Q: What does r²SCAN give for Ge-site Si in hexagonal GaBaGe (P6₃/mmc) (6.25% Si-doped)?
A: The density of states within about 0.4 eV of the Fermi level is 0.422 states/eV per atom.